First-principles data

* orthorhombic Sr<sub>3</sub>CaSn<sub>2</sub>O<sub>8</sub> (#38): rigid-ion Morse (force field) (remark: doubtful: the cell and its end members may not have kept one structure) alloy formation enthalpy from the I4/mmm parent compounds Sr<sub>2</sub>SnO<sub>4</sub> and Ca<sub>2</sub>SnO<sub>4</sub> 8.695 meV per atom